the reaction Co(iPr-dad)2* → Co(CH3CH(CH3)NCHCNCH(CH3)CH3)(iPr-dad)* + H* on Co/Si-terminated CoSi(100) (iPr-dad: 1,4-diisopropyl-1,4-diazabutadiene) was studied in optB88-vdW//rev-vdW-DF2 (remark: this method puts whole depositions too far uphill; an adsorbed state has a lower form, perhaps behind a barrier), where its ΔE_rxn (species adsorbed separately) equals -1.91 eV.

Within HISS, O at an interstitial site in amorphous In-Ga-Zn oxide (In:Ga:Zn = 1:3:6 at. ratio) (at a site where it rests at charge 0 as a peroxide ion, with O bonded to Ga at 1.92 Å, Zn at 2.13 Å, Zn at 2.19 Å, and O bonded to Zn at 2.08 Å, Ga at 2.08 Å, Fermi level at the conduction band minimum, against ½O2) (remark: a learned potential made the glass; not checked against measurements, and a related check on crystals missed; a single hole may be bound too weakly; one site in one model; a lower form of another sort isn't counted) is found to have an E_f (q = -1) of -0.18 eV.

Within r2SCAN + spin-orbit coupling, ScOs₃B₄ in Cmcm (r2SCAN structure, axes a < c < b) is found to have a ballistic conductance per unit area across the (111) plane of 0.318 ×10¹⁵ S/m².

Within hybrid DFT (HSE06), an N vacancy near the interface of Si₃N₄ deposited on the polar faces of Al₀.₂₅Ga₀.₇₅N (3.9 Å into the Al0.25Ga0.75N from interface 1, the metal face, (0001), of Al0.25Ga0.75N against Si3N4, total charge +2, reaction: H in the N vacancy → the vacancy + H on a nearby anion) (remark: one path at one site in one model; not checked against measurements) is found to have a forward energy barrier of 2.26 eV.

Within transition-state theory on rev-vdW-DF2//r2SCAN+rVV10, the reaction [C6H6N]* + Hf(NMe2)4 → NMe2* + [C6H6N]Hf(NMe2)3 (Hf(NMe2)4 = tetrakis(dimethylamido)hafnium) at a full inhibitor layer of aniline (bound by aniline + OH* → C6H6N* + H2O; 4.2 per nm²), less one molecule per cell, on Cu₂O(100) with 5.6 bridging OH/nm² (model of native copper oxide) (1.43 nm² cell, gas at 10 Pa) (remark: not checked against measurements; a higher saddle may lie on the way; an unconfirmed saddle; with estimated vibrations) is found to have a log10 of the first-order rate constant for reaction of the adsorbed species, in s⁻¹, at 250 °C of -16.4.

Within r2SCAN+rVV10, a surface O atom (bonded to 2 Si, and to Mg of the adsorbate; 1.7 Å below the adsorbate-free surface's top heavy atom) beside the adsorbed product of the step Mg-O-H* + HfCl4 → Mg-O-HfCl3* + HCl (earlier: MgCp2 binds at O-H and loses Cp as CpH, then H2O replaces the grafted group's Cp with OH, releasing CpH) on OH-terminated α-cristobalite SiO₂(101) bearing 4.9 single Si–OH groups per square nanometer (coverage 0.61 per nm²) (remark: the product may have lower forms) is found to have an O-Si bond length (min) of 1.65 Å, a longest O-Si bond distance of 1.66 Å and an interatomic distance of the O-Mg bond (substrate to adsorbate) of 2.27 Å.

A Si atom (bonded to 4 F) of intact adsorbed SiF4 on bare Mo(110) (coverage 0.89 per nm²) was studied in r2SCAN+rVV10 (remark: at best metastable, as a reacted form is lower), where its Si-F bond length (min) equals 1.59 Å, its longest Si-F bond distance equals 1.73 Å and its perpendicular height above the outermost heavy atom of the adsorbate-free substrate equals 2.3 Å.

adsorbed SiH₃SiH₂SiH₂ on the Ni/Si-terminated (111) surface of NiSi at a cyclopentadienyl precoverage of 1.9 nm⁻² (1.54 nm² cell) was studied in optB88-vdW//rev-vdW-DF2 (remark: the same calculation in rev-vdW-DF2 missed its lab check on clean surfaces), where its energy of formation from SiH₄(g) and H₂(g) equals -1.24 eV.

An O atom (bonded to 1 In and 3 Zn at 1.90 to 2.09 Å) in a-InZnO (In:Zn = 1:1) (defect-free, quenched sample 2) was studied in HSE06 on r2SCAN geometries (remark: such values missed their lab check; a learned potential made the glass), where its ¹⁷O NMR quadrupolar coupling parameter C_Q equals -2.32 MHz.

Within hybrid DFT (HSE06), F on C's site next to interstitial F in 4H-SiC in P63mc (in its lowest form at each charge) (remark: not checked against measurements) is found to have an algebraically smallest eigenvalue of P_ij, the elastic dipole tensor, in the +1 charge state with E_F at the valence-band edge (positive if the crystal expands) of 10.8 eV, an intermediate principal value of the force dipole tensor (elastic dipole, positive for dilation of the crystal) in the +1 charge state, E_F at the valence band top of 13.7 eV and a maximum principal elastic dipole, charge +1, E_F − E_VBM = 0 (positive for expansion) of 23.3 eV.

Within RPBE, chlorine substituted for titanium at the (101) twin boundary in C54-structured TiSi₂ (one solute atom per 0.80 nm², with a the shortest axis and c the longest) (remark: not checked against measurements; a lower, rearranged form isn't counted) is found to have a change in Griffith work of interfacial separation per solute atom (Rice-Wang, negative if embrittling), solute at the energetically preferred site on either fracture surface of -5.15 eV.

tetragonal (P42/nmc) HfO2 with Si on 6.25% of the cation sites (clamped to the polar phase's (001) plane at +1% biaxial strain, in its own lowest orientation, one quasi-random Hf30Si2O64 cell) was studied in r2SCAN+rVV10 (remark: this method missed its lab check; the polar phase is strongly distorted; the tetragonal cell is distorted, and is tetragonal only on average), where its total energy difference with respect to the Pca2_1 ferroelectric film equals -18.2 meV per formula unit.